compound  space group  system  theory  atomic volume [Å^3/atom]
CrCoPt6  No. 99  +2% biaxial strain in the (001) plane  DFT (r2SCAN)  14.9
magnesium orthotitanate (Mg2TiO4)  No. 74  -1.6% biaxial strain in the (010) plane  PET-OMAD-S (machine-learned potential)  10.5
HgGeZn2Te4  No. 12  -  DFT (r2SCAN)  25.4
HfTa  No. 221  -0.75% biaxial strain in the (001) plane  DFT-PBEsol  19.3